Computed values

Compound	Space group	System	Theory	Remark	Result
RuTi6TeSe	P-6	-	LDA	-	electronic density of states near the Fermi level (within about 0.2 eV) 1.066 states/eV per atom
Ta2Nb5	C2/m	-	SevenNet-0 (machine-learned potential)	-	incompressibility 179 GPa
Sn3S2Te4	P3m1	-	BEEF-vdW	-	electronic density of states near the Fermi level (within about 0.2 eV) 0.295 states/eV per atom
BaSn	P63/mmc	-	r2SCAN	-	calculated bandgap energy 0.00 eV
Mo3Ru	P21/m	at 6 GPa	r2SCAN	-	maximum distance from Mo to its first-shell neighbors 2.969 Å; volume change -2.134 %
FeRuP4	P2/m	+2% biaxial strain in the (001) plane	HSE06	-	maximum distance from Fe to its first-shell neighbors 2.282 Å; strain perpendicular to the (001) plane -0.528 %
Tl2LaAcTe3Se	Cm	Cm order with 50% unlike pairs	HSE06	-	E − E(Pm ordering) 4.345 meV atom⁻¹
Ba2N6IBr	Pm	-	HSE06+BSE	-	binding energy E_bind of the lowest momentum-direct exciton 1.519 eV; refractive index n at 589 nm with electron-hole interaction 2.025
Bi2InZr2Hf4	Amm2	-	SCAN+rVV10	-	electronic density of states near the Fermi level (within about 0.2 eV) 0.363 states/eV per atom
Dy2O3	P-3m1	on the lattice of Pm2O3	PBEsol	-	magnetic moment per atom 2.00 Bohr magnetons per atom
Ru3WAl2Ti2	P4mm	-	HSE06	without LO-TO splitting	highest optical phonon frequency at Γ 404 1/cm
In2La2ZnMg	Cmme	-	PET-OMat-S (machine-learned potential)	-	incompressibility 43 GPa
Cs3H2F	I4/mmm	-	PBEsol	-	direction-averaged hole mass mh (harmonic mean) 0.788 m₀; median photon energy of the optical transitions 8.175 eV; E − E(Cmcm) 1.15 meV atom⁻¹; Hill-averaged shear modulus GH 8.63 GPa; polycrystalline Young's modulus (Hill) 21.50 GPa
Ti2Pt6B	Fm-3m	-	LDA	-	electronic density of states near the Fermi level (within about 0.2 eV) 1.496 states/eV per atom; electron spin polarization in an energy window around EF 44.41 %; maximum site-projected spin moment 0.803 μ_B
CaAt2	P-3m1	+1% biaxial strain in the (0001) plane	r2SCAN+D3(BJ)	-	calculated direct gap Eg,dir 3.545 eV
FeScGe	I4/mmm	spins alternating (100) planes	PBEsol	-	density ρ 6.105 g/cm³; ⟨dNN⟩ 2.510 Å
K2ZnCdAs2	P-4m2	-	HSE06	-	V/N 26.3 Å^3/atom
TlAuSc2	P4/mmm	-	PET-MAD-S 1.6 (machine-learned potential)	-	elastic stiffness coefficient c44 37.33 GPa; Poisson's ratio from the Hill-averaged bulk and shear moduli 0.337; vL (polycrystal) 3.581 km/s; transverse sound velocity vt of the polycrystalline aggregate 1.775 km/s; Debye temperature ΘD from the average sound velocity 214.1 K
Hf2OF5	Immm	-	PBEsol	-	electronic density of states near the Fermi level (within about 0.2 eV) 0.382 states/eV per atom
C2F6Hg2O6S2	P-1	at 6 GPa	rMGGAC	doubtful	electron effective mass 4.02 m₀
Al4CoNi	P3m1	-	MS-B86bl	-	V/N 13.6 Å^3/atom
MoWS3Se	-	nanosheet, +2% uniaxial strain in its plane, at right angles to a shortest lattice vector	mTASK	doubtful	direction-averaged hole mass mh (harmonic mean) 1.921 m₀
RuZr3	Pm-3n	-	MS2	-	E_f -0.11 eV/atom
MoW2ZrC4	C2/m	-	LDA	-	electronic density of states near the Fermi level (within about 0.2 eV) 0.434 states/eV per atom